{"compound": "Fm-3m SrO(100) on P42/nmc HfO2(100), fit 3", "method": "r²SCAN+rVV10 with HSE06 band edges", "valence band lineup (film measured from the substrate) [eV]": 0.384, "conduction band lineup (film measured from the substrate) [eV]": -1.15}
{"compound": "tetragonal CaMoO4 (001)/tetragonal CaWO4 (001) stack", "method": "r²SCAN+rVV10 with HSE06 band edges", "valence band lineup (film measured from the substrate) [eV]": 0.0895, "conduction band lineup (film measured from the substrate) [eV]": -0.672}
{"compound": "Cmce P(010) on Pa-3 RuTe2(110)", "method": "r²SCAN+rVV10 with HSE06 band edges", "valence band lineup (film measured from the substrate) [eV]": 0.855, "conduction band lineup (film measured from the substrate) [eV]": 0.547}
{"compound": "Pnma PrScO3(100) on F-43m GaAs(110)", "method": "r²SCAN+rVV10 with HSE06 band edges", "remark": "4f levels left out", "valence band lineup (film measured from the substrate) [eV]": -3.26, "conduction band lineup (film measured from the substrate) [eV]": 1.50}